At the DFT-r2SCAN level, a Mn–Li defect pair (Mn_Ga–Li_Ga) in gallium(III) nitride (charge -2, Cs symmetry, local vibrational mode: the 4th highest of 8, mostly of atoms other than the defect's Li, in a phonon gap) shows a fraction of the mode's kinetic energy on one N atom 2.03 Å from the defect Li atom of 0.39, a mode kinetic energy fraction on N at 2.01 Å from the defect Li atom (higher value of 2 such neighbors) of 0.16, a KE(N)/KE(mode) for N at 2.01 Å from defect Li (lower ratio of 2 such atoms) of 0.13 and a fraction of the mode's kinetic energy localized on the defect's Li atom of 0.07.
According to DFT-r2SCAN, a H–Cu defect pair (Hᵢ–Cu_Ga) in gallium(III) arsenide (charge -1, C3v symmetry, local vibrational mode: the highest of 2, mainly a stretch of As-H) has a fraction of the mode's kinetic energy localized on the defect's H atom of 0.99 and a tilt of the defect H atom's oscillation direction away from ⟨111⟩ of 0 °.